Q: What does DSH give for Li3Ti3Ir3Sn2Si (space group Imm2, No. 44)?
A: The calculated band gap E_g is 1.66 eV.

Task: estimate the HSE06 result for BaLuO6I (space group P312, No. 149) ((0001) biaxial strain, ε_∥ = +3%, ε_⊥ = 0).
Answer: mean NN distance 2.035 Å, d_min(O–first shell) 1.893 Å and longest O–neighbour distance in the first coordination sphere 1.893 Å